Crystal, Space group, Case, Theory, Result
(101)-oriented CuO surface, P4_2/mmc, 5.1 Å film, DFT (PBE), electronic DOS in a window of about ±0.2 eV centered on the Fermi energy 0.680 states/eV per atom
WSiGe, Pmmn, "(010) surface, 8.1 Å film", DFT (r2SCAN), electronic DOS in a window of about ±0.2 eV centered on the Fermi energy 0.568 states/eV per atom
fluorite-type LaH2, Fm-3m, -, revPBE+D3(BJ), electronic DOS in a window of about ±0.2 eV centered on the Fermi energy 0.286 states/eV per atom; average vF 5.578 10⁵ m/s
(111)-oriented InPd3 surface, Pm-3m, 6.8 Å film, DFT (r2SCAN), electronic DOS in a window of about ±0.2 eV centered on the Fermi energy 0.707 states/eV per atom
(100)-oriented costibite CoSbS surface, Pmn2_1, 8.9 Å film, DFT (PBE), electronic DOS in a window of about ±0.2 eV centered on the Fermi energy 0.692 states/eV per atom
(11-20)-oriented Ca2N surface, R-3m, 3.6 Å film, WC, electronic DOS in a window of about ±0.2 eV centered on the Fermi energy 0.273 states/eV per atom
MnNiAs, F-43m, "(110) surface, 8.0 Å film", DFT (r2SCAN), electronic DOS in a window of about ±0.2 eV centered on the Fermi energy 0.403 states/eV per atom; spin polarization near EF 62.41 %; largest atomic spin magnetic moment 4.094 μB
(11-20)-oriented CoRh surface, P-6m2, 6.5 Å film, DFT (PBEsol), electronic DOS in a window of about ±0.2 eV centered on the Fermi energy 1.372 states/eV per atom; spin polarization near EF -40.88 %; largest atomic spin magnetic moment 2.086 μB
(001)-oriented γ-CuTi surface, P4/nmm, 11.8 Å film, DFT (PBE), electronic DOS in a window of about ±0.2 eV centered on the Fermi energy 1.139 states/eV per atom
(110)-oriented AlMoTi2 surface, Fm-3m, 6.7 Å film, DFT-LDA, electronic DOS in a window of about ±0.2 eV centered on the Fermi energy 1.123 states/eV per atom
NiPdSi2, P2_1/m, -, DFT (r2SCAN), electronic DOS in a window of about ±0.2 eV centered on the Fermi energy 0.287 states/eV per atom
Ga2GeTe, R3m, -, DFT (PBE), electronic DOS in a window of about ±0.2 eV centered on the Fermi energy 0.045 states/eV per atom
(10-10)-oriented GaNb2C surface, P6_3/mmc, 8.0 Å film, DFT-LDA, electronic DOS in a window of about ±0.2 eV centered on the Fermi energy 0.664 states/eV per atom
(001)-oriented MnP-type NiGe surface, -, 11.5 Å film, DFT-LDA, electronic DOS in a window of about ±0.2 eV centered on the Fermi energy 0.459 states/eV per atom
TiMoN2, -, "(10-10) film, about 7 Å thick, with C for the outermost N", DFT (PBE), electronic DOS in a window of about ±0.2 eV centered on the Fermi energy 0.482 states/eV per atom
(10-10)-oriented hcp Ir surface, -, 9.4 Å film, DFT (r2SCAN), electronic DOS in a window of about ±0.2 eV centered on the Fermi energy 1.125 states/eV per atom